Within G0W0@r2SCAN + r2SCAN relaxation energies, Au_i in MgAl2O4 spinel (remark: a lower state may be missing; spin-orbit coupling matters here, and is left out; less sure for a partly filled d or f shell; an unsure finite-size correction; the host's gap may be too narrow; not converged with the cell's size; not checked against measurements) is found to have a transition level ε(2+/3+) measured from the VBM of 1.67 eV.

Within hybrid DFT (HSE06), a Sn_C-Vac_C pair in diamond (C) (net spin 1 μB at charge +1 and 2 μB at charge 0) is found to have a transition level ε(0/+) measured from the VBM of 0.65 eV and a transition level ε(0/+) measured down from the CBM of 4.64 eV.

N on O's site next to a vacancy of Zn in InGaZnO4 (P2/m) (with its cations ordered, on the O site with 2 Ga + 2 Zn neighbours at a mean 1.99 Å, net spin 2 μB at charge +1 and 1 μB at charge 0) was studied in HISS (remark: one charge is never the lowest (negative U); this method missed its lab check), where its transition level ε(0/+) measured from the VBM equals 2.88 eV and its transition level ε(0/+) measured down from the CBM equals 1.16 eV.

Within DFT (r2SCAN), Mg on Hf's site next to W on Hf's site in HfZrO4 (Pc) (an ordered alloy, in its lowest form at each charge) (remark: its two charges lie on unlike sites or axes; not checked against measurements) is found to have a transition level ε(-/0) measured from the VBM of 2.82 eV, a pressure coefficient of the (0/-1) transition level relative to the valence band maximum of 4 meV/GPa and a rate of change with pressure of EC − ET for the (0/-1) level of 9 meV/GPa.

Within G0W0@r2SCAN + r2SCAN relaxation energies, Ta_Si in ZrSiO4 (I41/amd) (remark: spin-orbit coupling matters here, and is left out; less sure for a partly filled d or f shell; the carriers may be the host's own; a charge may not be stable; the host's gap may be too narrow; not converged with the cell's size; not checked against measurements) is found to have a transition level ε(2-/0) measured from the VBM of 6.38 eV and a transition level ε(3-/2-) measured from the VBM of 6.52 eV.

Within DFT (r2SCAN), interstitial O in hexagonal La2O3 (P-3m1) (net spin 1 μB at charge -1 and 0 μB at charge -2) (remark: one charge is never the lowest (negative U); this method missed its lab check) is found to have a transition level ε(2-/-) measured from the VBM of 1.01 eV and a transition level ε(2-/-) measured down from the CBM of 3.21 eV.

Within hybrid DFT (HSE06), O at an interstitial site in amorphous Ga-Zn oxide (Ga:Zn = 1:2 at. ratio) (at a site where it rests at charge 0 as a peroxide ion, with O bonded to Ga at 1.86 Å, Zn at 2.09 Å, and O bonded to Zn at 1.91 Å, Zn at 2.12 Å) (remark: a learned potential made the glass; not checked against measurements, and a related check on crystals missed; one site in one model) is found to have a transition level ε(2-/0) measured from the VBM of 1.39 eV.

A C_Si-Hf_Si pair in beta-Si3N4 (P63/m) (net spin 1 μB at charge +1 and 0 μB at charge 0, in a metastable form at charge +1) was studied in HISS (remark: this method missed its lab check), where its transition level ε(0/+) measured from the VBM equals 0.66 eV and its transition level ε(0/+) measured down from the CBM equals 5.96 eV.

Co_i in ordered Ga0.25Al0.75P (P-43m) (an ordered alloy) was studied in DD-RSH-CAM (remark: a lower state may be missing; less sure for a partly filled d or f shell; this method missed its lab check), where its transition level ε(+/2+) measured from the VBM equals 0.79 eV and its transition level ε(+/2+) measured down from the CBM equals 1.67 eV.

An O_C-Vac_Si pair in 3C-SiC (in its lowest form at each charge) was studied in DFT (r2SCAN) (remark: the spin is unsure; not checked against measurements), where its transition level ε(0/+) measured from the VBM equals 0.74 eV, its pressure coefficient of the (+1/0) transition level relative to the valence band maximum equals -8 meV/GPa and its rate of change with pressure of EC − ET for the (+1/0) level equals 5 meV/GPa.

Within dielectric-dependent range-separated hybrid r2SCAN, an adatom of Pd on free-standing monolayer 1T-SnSe2 (remark: depends on the cell's size; the adatom has sunk in, nearly as a split interstitial; the defect holds the carrier little better than the perfect sheet does; such values missed their lab check) is found to have a transition level ε(+/2+) measured from the VBM of -0.02 eV, a transition level ε(+/2+) measured down from the CBM of 2.38 eV and a vacuum-aligned ε(+2/+1) of -7.07 eV.

Ca on Zr's site next to interstitial H in monoclinic ZrO2 (P21/c) (in its lowest form at each charge) was studied in DFT (r2SCAN) (remark: the pair may not be bound; not checked against measurements), where its transition level ε(3-/-) measured from the VBM equals 3.68 eV, its pressure coefficient of the (-1/-3) transition level relative to the valence band maximum equals 17 meV/GPa and its rate of change with pressure of EC − ET for the (-1/-3) level equals -16 meV/GPa.

Co_Mo in 2H-MoTe2 was studied in r2SCAN+rVV10 with HSE06 band edges (remark: less sure for a partly filled d or f shell; this method missed its lab check), where its transition level ε(0/+) measured from the VBM equals 0.36 eV, its transition level ε(0/+) measured down from the CBM equals 0.83 eV, its transition level ε(-/0) measured from the VBM equals 0.81 eV and its transition level ε(-/0) measured down from the CBM equals 0.38 eV.

Ce_Al in YAl3N4 (Cm) (an ordered alloy, on the 2a site with 4 N neighbours at a mean 1.96 Å) was studied in r2SCAN with HSE06 band edges (remark: less sure for a partly filled d or f shell; the host's gap may be too narrow; not checked against measurements), where its transition level ε(0/+) measured from the VBM equals 1.96 eV and its transition level ε(0/+) measured down from the CBM equals 1.75 eV.

An Y_Hf-H_i pair in monoclinic HfO2 (P21/c) (net spin 1 μB at charge -1 and 0 μB at charge -2, in a metastable form at charge -1) was studied in DFT (r2SCAN) (remark: one charge is never the lowest (negative U); the pair isn't bound at some charges; this method missed its lab check), where its transition level ε(2-/-) measured from the VBM equals 2.11 eV and its transition level ε(2-/-) measured down from the CBM equals 2.48 eV.

Within r2SCAN with HSE06 band edges, Pb_B in c-BAs (remark: spin-orbit coupling matters here, and is left out; may be too deep; only probably shallow; this method missed its lab check) is found to have a transition level ε(0/+) measured from the VBM of 1.74 eV and a transition level ε(0/+) measured down from the CBM of 0.09 eV.

Within DD-RSH-CAM, Rh_Ti in ordered PbZr0.5Ti0.5O3 (R3m) (remark: less sure for a partly filled d or f shell) is found to have a transition level ε(3+/4+) measured from the VBM of 0.37 eV, a transition level ε(3+/4+) measured down from the CBM of 4.05 eV, a transition level ε(+/3+) measured from the VBM of 0.51 eV and a transition level ε(+/3+) measured down from the CBM of 3.91 eV.

Within r2SCAN with HSE06 band edges, W_In in ordered In0.25Al0.75As (P-43m) (an ordered alloy) (remark: spin-orbit coupling matters here, and is left out; less sure for a partly filled d or f shell) is found to have a transition level ε(0/+) measured from the VBM of 1.38 eV, a transition level ε(0/+) measured down from the CBM of 0.77 eV, a transition level ε(-/0) measured from the VBM of 1.97 eV and a transition level ε(-/0) measured down from the CBM of 0.19 eV.

Within HSE06 on r2SCAN geometries, an extra Ni atom in amorphous TiSi2O6 (mean over cells' lowest sites) (remark: not checked against measurements; a learned potential made the glass; an electronic state is unsure) is found to have a transition level ε(0/+) measured from the VBM of 4.35 eV.

Within hybrid DFT (HSE06), P_i in Bi3SbTe6 (R-3m) (an ordered alloy) (remark: a lower state may be missing; spin-orbit coupling matters here, and is left out; this method missed its lab check) is found to have a transition level ε(-/3+) measured from the VBM of 0.39 eV and a transition level ε(-/3+) measured down from the CBM of 0.33 eV.

A C_B-S_N pair in c-BN (in its lowest form at each charge) was studied in DFT (r2SCAN) (remark: the pair may not be bound; not checked against measurements), where its transition level ε(+/2+) measured from the VBM equals 3.37 eV, its pressure coefficient of the (+2/+1) transition level relative to the valence band maximum equals 6 meV/GPa and its rate of change with pressure of EC − ET for the (+2/+1) level equals -3 meV/GPa.

Within hybrid DFT (HSE06), Re_Ge in diamond-cubic Ge (Fd-3m) (in its lowest form at each charge) is found to have a transition level ε(-/0) measured from the VBM of 0.12 eV, a pressure coefficient of the (0/-1) transition level relative to the valence band maximum of -3 meV/GPa and a rate of change with pressure of EC − ET for the (0/-1) level of 54 meV/GPa.

Within DD-r2SCAN, Au_Ge in rutile GeO2 (P42/mnm) (in its lowest form at each charge) (remark: not checked against measurements) is found to have a transition level ε(0/+) measured from the VBM of 2.54 eV, a pressure coefficient of the (+1/0) transition level relative to the valence band maximum of 25 meV/GPa and a rate of change with pressure of EC − ET for the (+1/0) level of 27 meV/GPa.

Within r2SCAN with HSE06 band edges + a polaron self-interaction correction, Na_Sr in ferroelectric SrBi2Ta2O9 (remark: a charge may not be stable; the host's gap is unsure; the carriers probably lie mostly on the host's atoms; this method missed its lab check) is found to have a transition level ε(-/0) measured from the VBM of 0.77 eV and a transition level ε(-/0) measured down from the CBM of 3.00 eV.